Computed values

Q: What does rev-vdW-DF2 give for the band of the Si-H stretch of SiH bonded to Cl and two Si (one mode per cell) at the reacting site before the step Cl* + H* → HCl(g) (with one atom from each of two neighbouring top atoms that aren't dimerised (SiH-Cl and GeH-H); each site atom also has an outer H) on Si(001)-(2×1) surface terminated with hydrogen except at the reaction site (slab model with a cell area of 2.4 nm²)?
A: The harmonic wavenumber is 2086 cm-1.